DFT results

Q: What does SevenNet-l3i5 (machine-learned potential) give for SiTiN₂ [R-3m, #166]?
A: The formation energy is -1.06 eV/atom.